Computed values

| compound | space group | functional | remark | mean bond length between the Zn site and its 4 nearest neighbours [Å] |
|---|---|---|---|---|
| Zn2CdHgTe4 | Cm, No. 8 | PBEsol | - | 2.636 |
| PbZn3Se2Te2 | Pm, No. 6 | PBE | - | 2.608 |
| Ca3ZnCu2O6 | P2/m, No. 10 | PBE | - | 1.981 |
| Zn2SiO4 | I-42m | LDA | doubtful | 1.945 |
| Zn4S3Se | Pm | PBEsol | - | 2.352 |
| Zn6SSe5 | Cm | r2SCAN | - | 2.433 |
| Zn7GeO8 | Cm, No. 8 | rev-vdW-DF2 | - | 2.106 |